At the HSE06 at r2SCAN's lattice level, the scandium-fluorine pair (Sc_Si–F_i) in 4H-SiC (4H polytype, charge 0, C1 symmetry) shows a length of the defect's F-C bond of 1.410 Å.

At the r2SCAN+rVV10 level, an F atom (bonded to C, and to Si of the surface) of intact adsorbed CF4 on pristine (0001) facet of β-phase Si3N4 (coverage 0.67 per nm²) (remark: the surface is metastable, as it has a lower form; at best metastable, as a reacted form is lower) shows a d(F–C) of 1.43 Å, an adsorbate–surface F–Si bond length of 1.96 Å and a height above the topmost non-hydrogen atom of the adsorbate-free surface of 1.2 Å.

At the r2SCAN+rVV10 level, an F atom (bonded to C, and to Ti of the surface) of intact adsorbed hexafluoroacetylacetone (enol) on clean anatase TiO2(101) (coverage 0.86 per nm²) (remark: at best metastable, as a reacted form is lower) shows a d(F–C) of 1.39 Å, an adsorbate–surface F–Ti bond length of 2.49 Å and a height above the topmost non-hydrogen atom of the adsorbate-free surface of 1.4 Å.